DFT results

| crystal | symmetry | method | lowest q = 0 optical phonon frequency ν_opt (minus sign if imaginary) [cm-1] |
|---|---|---|---|
| VNi₅ | Cmmm, no. 65 | hybrid DFT (HSE06) | 169.6 |